When Ag on Zn's site in ZnTe [F-43m] is calculated with HSE06, the r_min(Ag–Te), charge state q = 0 is 2.68 Å, the silver displacement from the lattice site in the 0 charge state is 0.02 Å, the r_min(Ag–Te), charge state q = -1 is 2.68 Å and the silver displacement from the lattice site in the -1 charge state is 0.03 Å.